Within HSE06, PtSiY2(0 0 1) (space group P2_1/m, no. 11) (21.9 Å slab) (remark: doubtful: it includes the strain energy of another functional's geometry) is found to have a surface energy of 1.30 J/m2.
Within r2SCAN+rVV10, Pb replacing Al (site 6 of 7) in Al7As6InP2 (space group Pm, no. 6) (1 out of 14) is found to have a substitution energy of 2.31 eV.
Within r2SCAN+rVV10, CsSe2V(0 0 1) (space group C2/c, no. 15) (10.6 Å slab) is found to have a net magnetic moment of 0.50 μB/atom.
Within r²SCAN, CoTi2Si2 (space group P4/mbm) is found to have a density of states within about 0.4 eV of the Fermi level of 0.466 states/eV per atom.
Within HSE06+D3(BJ), a freestanding sheet of Hf2Se2Te4Ti (space group C2/m, no. 12) (2-layer) is found to have a density of states within about 0.2 eV of the Fermi level of 0.133 states/eV per atom.
Ag replacing Ni in BaGeNi2 (space group R-3m, no. 166) (1 out of 16) was studied in SG4, where its density of states within about 0.4 eV of the Fermi level equals 0.707 states/eV per atom.
The (001) surface of Rh4Ni (space group I4/mmm) (18.2 Å film) was studied in HSE06, where its density of states within about 0.2 eV of the Fermi level equals 0.888 states/eV per atom.
Within SOGGA, CuGe2O7Sr2(1 0 0) (space group P-42_1m, no. 113) (8.3 Å slab) is found to have an ionization energy of 4.23 eV.
Within PBEsol, Au2CaPd3(0001) (space group R-3m, no. 166) (21.0 Å slab) is found to have a density of states within about 0.2 eV of the Fermi level of 0.546 states/eV per atom.
Within HSE06, the (100) surface of LaNiAgSi2 (space group P4/nmm) (6.3 Å film) is found to have a theoretical band gap of 0.00 eV.
Within r2SCAN+rVV10, a neutral Cl vacancy in CuIn2Se3Cl (space group P1) (35-atom cell, from the pure elements) (remark: doubtful: it includes the strain energy of another functional's geometry) is found to have a formation energy of 3.15 eV.
Within PBEsol, In substituting for Al in Ca3Al2Si2 (space group C2/m) (1 in 10) is found to have a density of states within about 0.4 eV of the Fermi level of 0.349 states/eV per atom.
A neutral N-on-Sc antisite in YScGa2N4 (space group P2/m) (32-atom cell, from the pure elements) was studied in r²SCAN, where its formation energy equals 7.24 eV.
Within r2SCAN+D3(BJ), As3Se4 (space group R-3m, no. 166) is found to have a lattice constant a of 3.894 Å, a lattice constant c of 36.17 Å, a density of 5.672 g/cm³, a mean distance to the nearest neighbour of 2.658 Å and a mean spacing of the layers of 12.06 Å.
Within HISS, a sheet of Ta2CrS5Se (space group Cm) (1 layer) is found to have a net magnetic moment of 0.22 μB/atom.
Within PBEsol, GaN4ScY2 (space group C2/m, no. 12) is found to have a bulk modulus of 180 GPa.
Within r2SCAN+D3(BJ)-ATM, Ba3Ti2SnO9 (space group Cmm2) is found to have a theoretical widest gap near the Fermi level of 2.895 eV and a theoretical gap between filled and empty levels of 2.895 eV.
CoCu3NiPt3 (space group C2, no. 5) was studied in r²SCAN, where its lattice constant a equals 5.232 Å, its lattice constant b equals 15.09 Å, its lattice constant c equals 3.668 Å, its density equals 14.36 g/cm³, its mean distance to the nearest neighbour equals 2.579 Å and its mean distance from Ni to its 12 nearest neighbours equals 2.597 Å.
Within PBEsol, a freestanding sheet of PbTe2Zn (space group P3m1, no. 156) (1L) (remark: doubtful) is found to have an electron affinity of 4.34 eV.
A (001) slab of InTi (t_film ≈ 10 Å, surface ∥ parent {10-10}_hex, Ga replacing the outermost In) was studied in HSE06, where its net magnetic moment equals 0.75 μB/atom.
Within r²SCAN, a neutral vacancy on the Sr sublattice in AuGe2In3Sr3 (space group P31m, no. 157) (pure-element reservoirs, 27-atom supercell) (remark: doubtful: it includes the strain energy of another functional's geometry) is found to have a formation energy of 2.97 eV.
Within HSE12, AuSiY(10-10) (space group P-62m, no. 189) (12.0 Å slab) is found to have a density of states within about 0.2 eV of the Fermi level of 0.141 states/eV per atom.
Within r²SCAN, a neutral vacancy on the Ti sublattice in Ba3O9PbTi2 (space group Amm2, no. 38) (pure-element reservoirs, 30-atom supercell) is found to have a formation energy of 15.66 eV.
Within PBEsol, Rh2Si(1 0 0) (space group Pnma, no. 62) (8.0 Å slab) is found to have a surface energy of 2.53 J/m2.